Computed values

We ran r²SCAN on CaPd8 [I4/mmm] and found that its Ca 3d contribution to N(EF) in states per eV per Ca atom is 0.071 and its Pd 4d contribution to N(EF) in states per eV per Pd atom is 1.31.
When Pu2ClF6 [Immm] is calculated with r2SCAN+U, the Pu 6d contribution to N(EF) in states per eV per Pu atom is 0.014, the Pu 5f contribution to N(EF) in states per eV per Pu atom is 2.75, the Cl 3p contribution to N(EF) in states per eV per Cl atom is 0.15 and the F 2p contribution to N(EF) in states per eV per F atom is 0.039.
When Y2MnIr4Ga3 [P-4m2] is calculated with r²SCAN, the Y 4d contribution to N(EF) in states per eV per Y atom is 0.44, the Mn 3d contribution to N(EF) in states per eV per Mn atom is 0.25, the Ir 5d contribution to N(EF) in states per eV per Ir atom is 0.27, the Ga 4s contribution to N(EF) in states per eV per Ga atom is 0.044 and the Ga 4p contribution to N(EF) in states per eV per Ga atom is 0.29.
When monoclinic Pt4Rh2V [C2/m, monoclinic] is calculated with r²SCAN, the V 3d contribution to N(EF) in states per eV per V atom is 1.06, the Rh 4d contribution to N(EF) in states per eV per Rh atom is 1.08 and the Pt 5d contribution to N(EF) in states per eV per Pt atom is 0.77.
When tetragonal AuPdSc [I4mm, tetragonal] is calculated with r²SCAN, the Sc 3d contribution to N(EF) in states per eV per Sc atom is 0.87, the Pd 4d contribution to N(EF) in states per eV per Pd atom is 0.12 and the Au 5d contribution to N(EF) in states per eV per Au atom is 0.039.
We ran r2SCAN+rVV10 on trigonal MnSbTe [P3m1, trigonal] and found that its Mn 3d contribution to N(EF) in states per eV per Mn atom is 0.24, its Sb 5s contribution to N(EF) in states per eV per Sb atom is 0.027, its Sb 5p contribution to N(EF) in states per eV per Sb atom is 0.49, its Te 5s contribution to N(EF) in states per eV per Te atom is 0.011 and its Te 5p contribution to N(EF) in states per eV per Te atom is 0.43.
When orthorhombic Al3NiZr [Pnma, orthorhombic] is calculated with r²SCAN, the Zr 4d contribution to N(EF) in states per eV per Zr atom is 1.08, the Ni 3d contribution to N(EF) in states per eV per Ni atom is 0.25 and the Al 3p contribution to N(EF) in states per eV per Al atom is 0.17.
When tetragonal Zn3AgRh2 [P4/mmm, tetragonal] is calculated with r²SCAN, the Rh 4d contribution to N(EF) in states per eV per Rh atom is 0.36, the Ag 4d contribution to N(EF) in states per eV per Ag atom is 0.025 and the Zn 3d contribution to N(EF) in states per eV per Zn atom is 0.010.